First-principles data

Compound & Symmetry & Case & Functional & Remark & Result & measured \\
\hline
Pt2GeSi & Pmc21 & neutral Pt vacancy (next to 4 Ge, 4 Pt and 2 Si), 32-atom cell & r²SCAN & - & density of states within about 0.4 eV of the Fermi energy 0.242 states/eV per atom & - \\
ordered W0.5Mo0.5O3 & P4mm, #99 & vanadium atom occupying a W lattice site, 1 in 4 & GGA-PBE & - & a-axis length 5.296 angstrom; cell parameter along the c axis 4.128 angstrom; mean distance between the dopant and its 5 nearest neighbours 1.834 angstrom; atomic volume change ΔΩ/Ω_0 0.175 % & - \\
ScTaFe & Fmmm & (110) surface, 6.8 Å film & GGA-PBE & doubtful & density of states within about 0.2 eV of the Fermi energy 1.325 states/eV per atom & - \\
gamma-TiAl & - & - & GGA-PBE & - & atomic volume 16.2 Å³/atom & - \\
alpha-quartz GeO2 & P3221, #154 & (0001) face, 7.7 Å film & PBE+D3(BJ) & doubtful: it includes the strain energy of another functional's geometry & surface energy σ 0.86 J m⁻² & - \\
zinc blende CdO & - & (1 1 0) face, 3.6 Å film & r²SCAN & doubtful: it includes the strain energy of another functional's geometry & surface energy σ 0.86 J m⁻² & CdO (Fm-3m): mean surface energy 0.5 J/m² (rough surface enthalpy from heat of dissolution of powder, heat of solution calorimetry) \\
Li2HfF6 & P-31m, #162 & - & GGA-PBE & doubtful: it includes the strain energy of another functional's geometry & ΔH_f -3.52 eV/atom & - \\
Cd3Hg2S3Se2 & R3m, #160 & neutral Hg(Se) (next to 4 Hg), 40-atom cell, from the pure elements & rev-vdW-DF2 & doubtful: it includes the strain energy of another functional's geometry & energy of formation 1.68 eV & - \\
ordered GeS0.25Se0.75 & - & P(S) in a sheet, 1 in 4 & HSE03 & doubtful & net μ_spin per cell 1 Bohr magnetons & - \\
HfWN2 & P-6, #174 & - & rSCAN & doubtful: it includes the strain energy of another functional's geometry & ΔH_f -1.22 eV/atom & - \\
MgCd2Zn3O6 & P3m1, #156 & Ag(Zn) (site 2 of 3), 1 in 9 & DFT-LDA & doubtful: it includes the strain energy of another functional's geometry & substitution energy E_sub 3.82 eV & - \\
InBP2 & P3m1 & - & PBE+D3(BJ) & - & density of states within about 0.2 eV of the Fermi energy 0.107 states/eV per atom & - \\
zinc-blende SiGe & F-43m & (110) surface, 11.9 Å film, hydrogen-capped & GGA-PBE & - & E_vac − E_CBM 3.49 eV & - \\
Zn3Cd2HgS6 & Pm & - & Stillinger-Weber (force field) & - & transverse elastic wave velocity in the polycrystal 2.413 km s⁻¹; Debye characteristic temperature from elastic data 286.5 K & - \\
ordered Al0.25Ga0.75As & Cm, #8 & (0 1 0) face, 4.0 Å film & HSE06@PBE & - & ionization energy 5.97 eV & - \\
InSbSe2Te & - & sheet & PBE+D3 & doubtful & ionization energy 5.73 eV & - \\